Cs₂PbSn₂Te₄ (#12), neutral interstitial lead, 27-atom simulation cell, with respect to the elemental phases by r²SCAN-L (remark: doubtful: it includes the strain energy of another functional's geometry) => formation energy 1.25 eV
KP₂Rh₂(100) slab (#139), film 5.8 angstroms in thickness by HSE => DOS near EF (about ±0.2 eV) 0.541 states/eV per atom
MnPt2Ni9 (P-3m1) by MACE-MPA-0 (machine-learned potential) => C44 80.44 GPa, polycrystalline Poisson's ratio ν (Hill average) 0.302, polycrystalline longitudinal elastic wave velocity vl 5.413 km/s, aggregate shear-wave velocity VS 2.882 km/s, Debye temperature derived from elastic moduli 418.9 K
AgPd₁₂Y₃ (#123), neutral palladium vacancy (site 1 of 5), 32-atom supercell by GGA-PBEsol => DOS near EF (about ±0.4 eV) 0.690 states/eV per atom
LaSc3Co4Ge2Si2 (I4mm) by r²SCAN+rVV10 => DOS near EF (about ±0.4 eV) 0.670 states/eV per atom, mixing energy relative to La₂Co₂GeSi and Sc₂Co₂GeSi in the P4mm structure 62.15 meV/atom
CaO₄W (#13), neutral tungsten vacancy, 24-atom simulation cell, with respect to the elemental phases by HSE => formation energy 13.06 eV
B₆Y (#221), bismuth substituting for yttrium, substitution level 1/8 by GGA-PBEsol => substitutional energy 6.03 eV
Ba₂La₄O₂Sb₃ (#139), neutral boron interstitial, 33-atom simulation cell, with respect to the elemental phases by SevenNet-0 (machine-learned potential) => formation energy 2.30 eV
GaHf₂Mn₃ (#166), neutral antisite manganese on the gallium sublattice, 24-atom supercell by GGA-PBEsol => mean radial shift ⟨Δr⟩ of the defect's first neighbours (negative if inward) -0.031 Å, max. displacement of host atoms 0.033 Å
Sn5S6Se4 (P3m1), neutral S vacancy (site 2 of 6), 45-atom cell, from the pure elements by rVV10 => formation energy 1.16 eV
Hf₂RhRu (#225), neutral ruthenium vacancy, 32-atom supercell by GGA-PBEsol => DOS near EF (about ±0.4 eV) 0.717 states/eV per atom
Co5Pd3 (I4/mmm), neutral Co vacancy (next to 8 Co and 4 Pd), 32-atom cell by PBEsol+DMFT => maximum long-time d-shell magnetic moment in the paramagnetic phase 1.685 Bohr magnetons, largest equal-time local magnetic moment of any d shell 1.911 Bohr magnetons
Mg3RuPd2Sn3 (P-62m), Bi substituting for Sn, 1 in 9 by HSEsol => DOS near EF (about ±0.4 eV) 0.320 states/eV per atom
Au₃Ca₂Zn₆(101̄0) slab (#189), film 6.6 angstroms in thickness by HSE (remark: doubtful) => DOS near EF (about ±0.2 eV) 0.334 states/eV per atom
GeSiTi(010) slab (#43), film 8.6 angstroms in thickness by GGA-PBEsol => calculated energy band gap 0.00 eV
La₂Pd₂Zn (#12) by GGA-PBEsol => Debye temperature derived from elastic moduli 199.8 K
LaMg₆Sc (#123), zirconium substituting for scandium, substitution level 1/4 by r²SCAN => unit cell dimension a 5.159 Å, c-axis length 7.332 Å, average of the 8 shortest interatomic distances from the doping site 3.075 Å, ΔV_atom/V_atom -0.609 %
CsCuCdSeS (C2/m) by PET-OMAD-S (machine-learned potential) => maximum zone-centre vibrational frequency of the computational cell 388.5 cm^-1
Ni3Sn-type InNi₃ by HSE => DOS near EF (about ±0.4 eV) 0.376 states/eV per atom, degree of spin polarisation around EF -36.58 %, maximum local spin moment 0.701 Bohr magnetons
K2Sc2Bi2Se (I4/mmm), neutral Se vacancy, 35-atom cell, from the pure elements by HSE (remark: doubtful: it includes the strain energy of another functional's geometry) => formation energy 3.60 eV
Zr4RuPd (P4/mmm), neutral Pd-on-Ru antisite, 24-atom cell by r²SCAN => mean radial shift ⟨Δr⟩ of the defect's first neighbours (negative if inward) 0.031 Å, max. displacement of host atoms 0.031 Å
AsAuO₄ (#82) by WC => volume 13.8 Å^3/atom
In2AlGaSe4 (Pm) by GGA-PBEsol => directionally averaged hole effective mass (harmonic mean) 0.300 m_0, Voigt–Reuss–Hill shear modulus 22.43 GPa, VRH Young's modulus 55.16 GPa, maximum zone-centre vibrational frequency of the computational cell 353.9 cm^-1, mixing energy relative to InGaSe₂ and InAlSe₂ in the Pmn21 structure 1.884 meV/atom, polycrystalline Poisson's ratio ν (Hill average) 0.230
Cd₅S₄Se(112̄0) slab (#166), film 7.7 angstroms in thickness by GGA-PBEsol => surface formation energy 0.62 J m⁻²
Ga₃InPd₈Sc₂Zn₂ (#71) by GGA-PBEsol => volume 15.2 Å^3/atom
IrMgZn (#74) by SevenNet-0 (machine-learned potential) => ΔHf -0.36 eV atom⁻¹
Bi₂HfV₃ (#63) by PBEsol+DMFT => calculated energy band gap 0.00 eV
Co₄NiPd₃ (#187) by PET-OMat-S (machine-learned potential) => B0 174 GPa
Ra2ZrSnO6 (Fm-3m), neutral Zr vacancy, 40-atom cell by GGA-PBEsol => net spin magnetization integrated over the cell 4 Bohr magnetons, maximum local spin moment 0.323 Bohr magnetons
NbO₂(001) slab (#14), film 10.1 angstroms in thickness by r²SCAN+rVV10 => electron affinity 4.16 eV
IrMgSc₂(110) slab (#123), film 8.8 angstroms in thickness by HSE => DOS near EF (about ±0.2 eV) 0.585 states/eV per atom
CaGe2O5 (Pbam), Cu substituting for Ge (5-fold site), 1 in 8 by GGA-PBEsol => substitutional energy 5.04 eV